crystal	symmetry	theory	bulk modulus [GPa]	experiment
Cs2Mo2O7	Cc	r2SCAN+U	13	-
cubic Ag3 Cu1 I4	#215	r2SCAN+rVV10	35	-
hexagonal Ir3 Mg1 Ru2	#189	r²SCAN	269	-
trigonal Bi3 In1	#164	r2SCAN+rVV10	34	-
monoclinic O4 Tl2 V1	#11	r2SCAN+U	52	-
orthorhombic copper indium sulfide (CuInS₂)	#26	r²SCAN	73	CuInS2 (chalcopyrite, I-42d): bulk modulus 71.1 GPa
tetragonal Ge2 Hf1 Ni2 Ti1	#115	r²SCAN	157	-
GaAlSe2Br2	Pm	r²SCAN	14	-
Cs2AgSbSe4	Fddd	r2SCAN+rVV10	14	-
orthorhombic Al2 Rh1 Sc1	#63	PBEsol	118	-
orthorhombic As1 Ta2	#58	r2SCAN+rVV10	214	-
Rb2Sn2O3	P42/nnm	r²SCAN	29	-